Relaxed structures from a DFT study of interstitial Pd at the Frank partial of interstitial type in Si (Fd-3m)

They can include metastable forms and reference structures, such as a clean host or a free molecule. Learned potentials proposed many of the starting structures, and made any amorphous part.

The defect in the dipole's cell (PdSi624), relaxed in r2SCAN:
625
Lattice="20.0514 -20.3168 -0.0005 20.2121 20.3168 -0.0013 0 0 15.3992" pbc="T T T"
Si 25.357 -12.394 0.021
Si 18.649 -9.757 0.02
Si 14.116 -9.163 0.006
Si 20.897 -9.009 0.04
Si 14.134 -6.771 0.044
Si 25.555 6.8 0.045
Si 18.797 9.02 0.037
Si 25.575 9.19 0.005
Si 21.044 9.772 0.017
Si 14.338 12.394 0.02
Si 25.372 -10.05 0.058
Si 27.657 -9.522 0.102
Si 27.654 -7.14 0.118
Si 20.922 -6.659 0.079
Si 29.92 -6.564 0.13
Si 23.2 -5.971 0.099
Si 16.369 -5.899 0.068
Si 23.246 -3.594 0.138
Si 16.383 -3.519 0.118
Si 11.799 -2.813 0.121
Si 18.661 -2.739 0.128
Si 21.032 2.751 0.127
Si 27.896 2.832 0.112
Si 23.309 3.535 0.118
Si 16.45 3.602 0.139
Si 23.324 5.916 0.066
Si 16.493 5.978 0.098
Si 9.776 6.557 0.132
Si 18.772 6.669 0.077
Si 12.041 7.133 0.12
Si 12.041 9.512 0.106
Si 14.323 10.051 0.058
Si 29.948 -4.167 0.179
Si 25.532 -2.887 0.163
Si 18.707 -0.367 0.192
Si 20.98 0.379 0.192
Si 14.164 2.891 0.167
Si 9.756 4.161 0.177
Si 25.524 -0.464 0.267
Si 14.174 0.47 0.279
Si 11.914 -0.297 0.425
Si 27.791 0.297 0.397
Si 8.297 -1.339 1.474
Si 31.396 1.373 1.476
Si 6.009 -1.136 1.599
Si 33.682 1.155 1.603
Si 35.841 -1.942 1.74
Si 33.732 -1.108 1.662
Si 5.952 1.126 1.656
Si 3.843 1.956 1.74
Si 37.818 1.982 1.738
Si 22.086 18.351 1.733
Si 19.751 -19.146 1.754
Si 17.562 -15.993 1.84
Si 6.386 -4.765 1.841
Si 8.504 -3.634 1.84
Si 31.191 3.665 1.845
Si 33.31 4.79 1.844
Si 22.131 16.01 1.835
Si 19.939 19.159 1.751
Si 24.117 -16.061 1.87
Si 19.756 -15.202 1.857
Si 26.441 -13.253 1.945
Si 13.081 -13.202 1.87
Si 19.754 -12.871 1.899
Si 15.264 -12.228 1.891
Si 21.989 -12.144 1.921
Si 15.273 -9.872 1.927
Si 10.807 -9.571 1.894
Si 17.501 -9.017 1.948
Si 10.855 -7.193 1.889
Si 33.33 -4.728 1.888
Si 35.626 -4.244 1.866
Si 6.361 4.739 1.898
Si 28.834 7.223 1.893
Si 22.192 9.034 1.945
Si 28.883 9.6 1.894
Si 24.418 9.896 1.925
Si 17.705 12.154 1.917
Si 24.429 12.252 1.887
Si 19.938 12.885 1.896
Si 26.612 13.226 1.866
Si 13.252 13.261 1.94
Si 19.938 15.216 1.854
Si 28.74 -10.442 2.03
Si 22.011 -9.808 1.961
Si 24.286 -9.182 1.985
Si 31.002 -7.497 2.039
Si 24.308 -6.818 2.02
Si 17.519 -6.656 1.989
Si 26.589 -6.2 2.045
Si 12.977 -6.031 1.972
Si 19.781 -5.882 2.007
Si 12.967 -3.595 2.036
Si 19.814 -3.518 2.048
Si 15.228 -2.738 2.05
Si 24.468 2.75 2.046
Si 19.88 3.53 2.047
Si 26.727 3.611 2.029
Si 19.913 5.893 2.005
Si 26.716 6.052 1.968
Si 13.108 6.202 2.048
Si 22.174 6.672 1.987
Si 15.387 6.824 2.02
Si 8.694 7.495 2.041
Si 15.41 9.187 1.984
Si 17.684 9.818 1.959
Si 10.956 10.44 2.03
Si 26.627 -3.792 2.079
Si 28.906 -3.152 2.13
Si 22.102 -2.787 2.066
Si 22.128 -0.41 2.119
Si 17.567 0.42 2.123
Si 17.593 2.796 2.066
Si 10.791 3.153 2.136
Si 13.07 3.796 2.083
Si 15.302 -0.343 2.177
Si 24.396 0.353 2.167
Si 28.822 -0.709 2.407
Si 10.877 0.716 2.426
Si 8.825 -0.069 3.336
Si 30.865 0.088 3.328
Si 5.031 -1.925 3.547
Si 34.657 1.943 3.549
Si 32.534 -1.581 3.582
Si 36.81 1.172 3.649
Si 7.153 1.596 3.576
Si 20.762 -18.342 3.683
Si 2.876 -1.158 3.651
Si 36.841 -1.142 3.665
Si 2.846 1.155 3.666
Si 18.927 18.355 3.681
Si 20.831 -16 3.777
Si 23.048 -15.262 3.798
Si 16.467 -15.227 3.77
Si 16.431 -12.905 3.811
Si 23.078 -12.949 3.842
Si 18.643 -12.098 3.828
Si 11.954 -10.231 3.82
Si 9.706 -6.539 3.804
Si 5.183 -4.214 3.756
Si 9.727 -4.149 3.789
Si 32.248 -3.871 3.81
Si 7.444 3.881 3.82
Si 29.965 4.173 3.791
Si 34.511 4.233 3.759
Si 29.985 6.563 3.804
Si 32.121 7.722 3.798
Si 27.737 10.255 3.818
Si 21.05 12.113 3.824
Si 27.783 12.618 3.797
Si 23.261 12.924 3.807
Si 16.614 12.959 3.839
Si 23.227 15.245 3.765
Si 16.644 15.273 3.793
Si 18.86 16.013 3.773
Si 25.358 -12.392 3.87
Si 25.373 -10.049 3.908
Si 18.649 -9.758 3.869
Si 14.115 -9.164 3.855
Si 20.898 -9.009 3.889
Si 14.134 -6.772 3.894
Si 20.923 -6.658 3.929
Si 23.202 -5.97 3.949
Si 16.368 -5.899 3.918
Si 23.325 5.914 3.914
Si 16.494 5.976 3.947
Si 18.772 6.669 3.926
Si 25.557 6.794 3.888
Si 18.797 9.02 3.886
Si 25.577 9.186 3.85
Si 21.044 9.772 3.866
Si 14.322 10.055 3.905
Si 14.336 12.399 3.866
Si 27.658 -9.52 3.951
Si 27.655 -7.137 3.967
Si 29.919 -6.557 3.978
Si 29.937 -4.159 4.021
Si 23.246 -3.593 3.988
Si 16.383 -3.52 3.968
Si 25.533 -2.884 4.014
Si 11.799 -2.813 3.971
Si 18.661 -2.739 3.977
Si 18.71 -0.367 4.039
Si 20.985 0.377 4.036
Si 21.034 2.75 3.975
Si 27.894 2.832 3.964
Si 14.164 2.889 4.016
Si 23.311 3.533 3.963
Si 16.45 3.601 3.988
Si 9.757 4.163 4.026
Si 9.776 6.56 3.981
Si 12.04 7.14 3.968
Si 12.038 9.522 3.951
Si 25.521 -0.461 4.122
Si 14.174 0.469 4.129
Si 11.913 -0.298 4.275
Si 27.781 0.31 4.257
Si 8.299 -1.339 5.323
Si 31.389 1.355 5.318
Si 6.011 -1.136 5.448
Si 33.677 1.15 5.449
Si 33.735 -1.112 5.512
Si 5.954 1.125 5.506
Si 19.748 -19.147 5.602
Si 35.843 -1.944 5.591
Si 3.845 1.956 5.591
Si 37.815 1.98 5.584
Si 22.08 18.351 5.586
Si 19.931 19.159 5.606
Si 24.118 -16.061 5.72
Si 17.56 -15.995 5.689
Si 19.755 -15.203 5.706
Si 13.08 -13.208 5.72
Si 19.753 -12.872 5.749
Si 15.262 -12.231 5.74
Si 10.807 -9.572 5.743
Si 10.855 -7.194 5.739
Si 6.385 -4.764 5.691
Si 33.332 -4.734 5.736
Si 35.627 -4.245 5.715
Si 8.504 -3.633 5.691
Si 31.187 3.651 5.692
Si 6.362 4.739 5.748
Si 33.306 4.782 5.693
Si 28.837 7.217 5.738
Si 28.884 9.596 5.741
Si 24.429 12.25 5.735
Si 19.939 12.884 5.745
Si 26.612 13.227 5.716
Si 19.94 15.215 5.7
Si 22.132 16.01 5.684
Si 26.442 -13.252 5.794
Si 21.988 -12.144 5.77
Si 15.272 -9.874 5.777
Si 22.01 -9.809 5.811
Si 24.286 -9.182 5.835
Si 17.501 -9.018 5.797
Si 17.519 -6.657 5.838
Si 12.977 -6.032 5.822
Si 26.713 6.056 5.815
Si 22.174 6.671 5.835
Si 22.192 9.033 5.794
Si 15.411 9.185 5.83
Si 17.684 9.818 5.808
Si 24.419 9.894 5.772
Si 17.706 12.153 5.765
Si 13.253 13.257 5.79
Si 28.74 -10.441 5.88
Si 31.001 -7.492 5.888
Si 24.309 -6.818 5.87
Si 26.589 -6.2 5.896
Si 19.781 -5.882 5.857
Si 26.626 -3.792 5.932
Si 12.967 -3.595 5.886
Si 19.815 -3.518 5.898
Si 22.104 -2.787 5.916
Si 15.228 -2.738 5.9
Si 17.594 2.796 5.915
Si 24.464 2.752 5.895
Si 19.881 3.529 5.896
Si 26.721 3.621 5.874
Si 13.07 3.795 5.93
Si 19.913 5.893 5.854
Si 13.108 6.201 5.893
Si 15.387 6.823 5.868
Si 8.694 7.496 5.891
Si 10.955 10.443 5.878
Si 28.905 -3.151 5.981
Si 22.122 -0.41 5.968
Si 15.304 -0.343 6.026
Si 17.57 0.42 5.971
Si 24.386 0.355 6.016
Si 10.791 3.153 5.985
Si 28.809 -0.709 6.258
Si 10.877 0.716 6.275
Si 8.826 -0.07 7.186
Si 30.857 0.07 7.169
Si 5.033 -1.925 7.395
Si 32.53 -1.589 7.428
Si 7.153 1.595 7.426
Si 34.656 1.934 7.397
Si 20.76 -18.343 7.531
Si 2.878 -1.158 7.499
Si 36.823 -1.144 7.526
Si 2.845 1.155 7.514
Si 36.81 1.169 7.497
Si 18.914 18.355 7.537
Si 20.831 -16.001 7.626
Si 23.047 -15.263 7.648
Si 16.463 -15.23 7.62
Si 5.181 -4.214 7.607
Si 9.727 -4.149 7.638
Si 29.962 4.173 7.637
Si 34.508 4.225 7.609
Si 32.121 7.722 7.647
Si 27.783 12.617 7.645
Si 23.225 15.243 7.615
Si 16.655 15.27 7.637
Si 18.867 16.011 7.62
Si 16.429 -12.907 7.66
Si 23.078 -12.949 7.692
Si 25.357 -12.393 7.72
Si 18.642 -12.1 7.678
Si 11.954 -10.23 7.668
Si 18.648 -9.759 7.719
Si 14.115 -9.164 7.704
Si 20.897 -9.01 7.739
Si 14.134 -6.772 7.743
Si 9.706 -6.539 7.653
Si 32.256 -3.879 7.66
Si 7.444 3.879 7.669
Si 29.986 6.563 7.653
Si 25.556 6.797 7.736
Si 18.797 9.02 7.736
Si 25.576 9.188 7.7
Si 21.044 9.772 7.716
Si 27.738 10.254 7.666
Si 21.05 12.112 7.674
Si 14.34 12.39 7.712
Si 23.262 12.922 7.657
Si 16.616 12.956 7.688
Si 25.373 -10.049 7.758
Si 27.658 -9.52 7.801
Si 27.655 -7.137 7.818
Si 20.923 -6.658 7.778
Si 29.919 -6.555 7.829
Si 23.202 -5.97 7.799
Si 16.368 -5.9 7.767
Si 23.249 -3.593 7.839
Si 16.383 -3.52 7.817
Si 11.799 -2.813 7.82
Si 18.661 -2.739 7.827
Si 21.033 2.751 7.825
Si 27.886 2.846 7.808
Si 23.31 3.535 7.813
Si 16.45 3.602 7.837
Si 23.324 5.916 7.763
Si 16.494 5.978 7.797
Si 9.776 6.557 7.83
Si 18.772 6.669 7.776
Si 12.042 7.132 7.814
Si 12.041 9.51 7.792
Si 14.324 10.048 7.752
Si 29.944 -4.152 7.873
Si 25.537 -2.883 7.869
Si 18.709 -0.367 7.889
Si 20.983 0.379 7.886
Si 14.164 2.891 7.865
Si 9.756 4.161 7.876
Si 25.508 -0.459 7.969
Si 14.174 0.47 7.978
Si 11.914 -0.297 8.125
Si 27.756 0.332 8.082
Si 31.401 1.357 9.137
Si 8.299 -1.339 9.173
Si 6.011 -1.136 9.298
Si 33.681 1.144 9.301
Si 33.683 -1.12 9.386
Si 5.953 1.125 9.356
Si 3.843 1.955 9.44
Si 37.813 1.98 9.433
Si 22.084 18.35 9.433
Si 19.747 -19.148 9.451
Si 17.56 -15.995 9.538
Si 6.385 -4.766 9.541
Si 8.503 -3.634 9.54
Si 35.806 -1.943 9.451
Si 31.181 3.651 9.542
Si 33.302 4.781 9.541
Si 22.13 16.008 9.535
Si 19.936 19.158 9.452
Si 24.116 -16.063 9.57
Si 19.754 -15.204 9.555
Si 26.44 -13.256 9.644
Si 13.078 -13.208 9.569
Si 19.753 -12.872 9.598
Si 15.261 -12.232 9.589
Si 21.987 -12.145 9.619
Si 15.272 -9.874 9.626
Si 10.807 -9.571 9.592
Si 17.5 -9.018 9.647
Si 10.855 -7.193 9.588
Si 33.362 -4.75 9.57
Si 35.645 -4.25 9.558
Si 6.36 4.736 9.598
Si 28.837 7.22 9.586
Si 22.192 9.033 9.644
Si 28.884 9.597 9.59
Si 24.42 9.893 9.623
Si 17.706 12.153 9.616
Si 24.429 12.25 9.586
Si 19.939 12.884 9.595
Si 13.258 13.244 9.636
Si 26.612 13.226 9.566
Si 19.937 15.215 9.552
Si 28.739 -10.448 9.727
Si 22.009 -9.809 9.661
Si 24.285 -9.183 9.684
Si 31.01 -7.528 9.717
Si 24.308 -6.818 9.72
Si 17.518 -6.657 9.688
Si 26.588 -6.199 9.745
Si 12.977 -6.031 9.671
Si 19.781 -5.882 9.706
Si 12.967 -3.595 9.735
Si 19.814 -3.518 9.748
Si 15.228 -2.737 9.749
Si 24.463 2.756 9.746
Si 19.881 3.53 9.746
Si 26.719 3.63 9.724
Si 19.913 5.893 9.704
Si 26.712 6.062 9.664
Si 13.108 6.202 9.745
Si 22.175 6.672 9.685
Si 15.387 6.823 9.719
Si 8.692 7.491 9.74
Si 15.41 9.186 9.682
Si 17.684 9.817 9.658
Si 10.959 10.418 9.719
Si 26.634 -3.787 9.79
Si 28.912 -3.155 9.831
Si 22.102 -2.786 9.765
Si 22.121 -0.408 9.819
Si 17.569 0.421 9.822
Si 17.594 2.797 9.765
Si 10.791 3.153 9.835
Si 13.07 3.796 9.781
Si 15.304 -0.342 9.876
Si 24.383 0.359 9.869
Si 28.755 -0.594 10.106
Si 10.877 0.716 10.125
Si 8.826 -0.07 11.035
Si 30.848 0.228 11.064
Si 5.033 -1.926 11.245
Si 34.655 1.944 11.247
Si 32.483 -1.597 11.326
Si 2.878 -1.159 11.348
Si 36.807 1.17 11.347
Si 7.153 1.595 11.275
Si 20.758 -18.344 11.38
Si 36.832 -1.144 11.364
Si 2.844 1.154 11.364
Si 18.92 18.354 11.379
Si 20.828 -16.003 11.476
Si 23.044 -15.267 11.497
Si 16.465 -15.227 11.468
Si 23.073 -12.954 11.542
Si 16.43 -12.905 11.51
Si 18.643 -12.098 11.527
Si 11.954 -10.229 11.517
Si 9.706 -6.539 11.503
Si 5.181 -4.215 11.456
Si 9.727 -4.149 11.488
Si 32.283 -3.93 11.497
Si 7.444 3.88 11.519
Si 29.965 4.177 11.495
Si 34.507 4.233 11.457
Si 29.985 6.566 11.502
Si 32.121 7.724 11.497
Si 27.738 10.253 11.516
Si 21.05 12.112 11.524
Si 27.783 12.617 11.495
Si 23.262 12.922 11.507
Si 16.616 12.957 11.539
Si 23.225 15.243 11.465
Si 16.647 15.271 11.495
Si 18.861 16.011 11.473
Si 25.352 -12.402 11.569
Si 25.364 -10.061 11.607
Si 18.649 -9.758 11.568
Si 14.115 -9.164 11.554
Si 20.897 -9.009 11.589
Si 14.134 -6.772 11.593
Si 20.923 -6.657 11.628
Si 23.202 -5.968 11.648
Si 16.369 -5.899 11.617
Si 23.325 5.916 11.615
Si 16.494 5.977 11.647
Si 18.772 6.669 11.626
Si 25.557 6.796 11.59
Si 18.797 9.02 11.587
Si 25.576 9.186 11.551
Si 12.04 9.515 11.649
Si 21.044 9.772 11.566
Si 14.323 10.051 11.606
Si 14.339 12.394 11.567
Si 27.647 -9.541 11.651
Si 27.631 -7.163 11.667
Si 29.912 -6.677 11.67
Si 29.977 -4.335 11.664
Si 23.247 -3.59 11.687
Si 16.383 -3.519 11.667
Si 25.532 -2.872 11.714
Si 11.799 -2.813 11.67
Si 18.661 -2.738 11.677
Si 18.709 -0.366 11.739
Si 20.983 0.379 11.738
Si 21.033 2.751 11.675
Si 14.164 2.891 11.716
Si 27.872 2.882 11.673
Si 23.31 3.536 11.665
Si 16.45 3.602 11.688
Si 9.756 4.161 11.726
Si 9.776 6.557 11.68
Si 12.041 7.135 11.667
Si 25.502 -0.445 11.826
Si 14.174 0.47 11.828
Pd 29.958 -1.913 11.927
Si 11.914 -0.297 11.975
Si 27.731 0.396 11.965
Si 8.299 -1.339 13.023
Si 6.011 -1.136 13.147
Si 31.418 1.422 13.059
Si 33.722 -1.109 13.223
Si 5.952 1.125 13.205
Si 33.695 1.155 13.158
Si 19.746 -19.147 13.301
Si 35.834 -1.942 13.292
Si 3.843 1.955 13.289
Si 37.813 1.98 13.283
Si 22.083 18.35 13.281
Si 19.935 19.158 13.299
Si 24.116 -16.063 13.42
Si 17.559 -15.995 13.387
Si 19.753 -15.204 13.405
Si 13.084 -13.192 13.42
Si 19.752 -12.873 13.448
Si 15.267 -12.224 13.439
Si 10.808 -9.572 13.442
Si 10.855 -7.193 13.438
Si 6.385 -4.766 13.391
Si 33.342 -4.741 13.446
Si 35.632 -4.245 13.418
Si 8.504 -3.634 13.39
Si 31.195 3.702 13.408
Si 6.36 4.737 13.448
Si 33.318 4.803 13.395
Si 28.837 7.22 13.439
Si 28.885 9.597 13.441
Si 24.429 12.25 13.436
Si 19.939 12.884 13.446
Si 26.612 13.226 13.416
Si 19.937 15.216 13.403
Si 22.13 16.009 13.384
Si 26.44 -13.255 13.494
Si 21.986 -12.146 13.47
Si 15.274 -9.869 13.476
Si 22.007 -9.812 13.511
Si 24.282 -9.188 13.534
Si 17.503 -9.016 13.497
Si 17.52 -6.655 13.538
Si 12.977 -6.031 13.521
Si 26.71 6.066 13.525
Si 22.175 6.672 13.536
Si 22.192 9.034 13.495
Si 15.41 9.187 13.533
Si 17.684 9.818 13.509
Si 24.42 9.893 13.474
Si 17.705 12.153 13.467
Si 13.256 13.25 13.494
Si 28.739 -10.448 13.581
Si 31.009 -7.523 13.602
Si 24.302 -6.825 13.57
Si 26.58 -6.21 13.596
Si 19.782 -5.881 13.556
Si 26.612 -3.803 13.623
Si 12.967 -3.595 13.585
Si 19.814 -3.517 13.598
Si 22.102 -2.785 13.616
Si 15.228 -2.737 13.599
Si 17.594 2.797 13.616
Si 24.461 2.756 13.6
Si 19.881 3.53 13.597
Si 26.714 3.636 13.593
Si 13.07 3.796 13.632
Si 19.913 5.893 13.555
Si 13.108 6.202 13.596
Si 15.387 6.824 13.569
Si 8.693 7.491 13.591
Si 10.959 10.422 13.585
Si 28.898 -3.234 13.68
Si 22.118 -0.408 13.674
Si 15.304 -0.342 13.726
Si 17.57 0.421 13.672
Si 24.379 0.358 13.727
Si 10.791 3.153 13.685
Si 28.841 -0.682 13.918
Si 10.876 0.716 13.975
Si 8.825 -0.07 14.885
Si 30.861 0.12 14.891
Si 5.033 -1.926 15.094
Si 32.518 -1.569 15.138
Si 7.152 1.595 15.125
Si 34.667 1.946 15.103
Si 20.759 -18.343 15.23
Si 2.877 -1.158 15.197
Si 36.841 -1.142 15.214
Si 2.844 1.155 15.214
Si 36.817 1.172 15.202
Si 18.926 18.355 15.23
Si 20.83 -16.001 15.325
Si 23.047 -15.263 15.347
Si 16.469 -15.225 15.32
Si 5.181 -4.214 15.306
Si 9.727 -4.149 15.338
Si 29.961 4.188 15.349
Si 34.514 4.236 15.31
Si 32.121 7.726 15.349
Si 27.783 12.617 15.345
Si 23.225 15.244 15.315
Si 16.647 15.273 15.346
Si 18.862 16.012 15.324
Si 16.431 -12.903 15.361
Si 23.077 -12.95 15.392
Si 18.644 -12.098 15.378
Si 11.954 -10.228 15.369
Si 9.707 -6.539 15.353
Si 32.253 -3.863 15.357
Si 7.444 3.879 15.37
Si 29.982 6.574 15.359
Si 27.738 10.254 15.367
Si 21.05 12.113 15.374
Si 23.261 12.923 15.357
Si 16.615 12.958 15.389
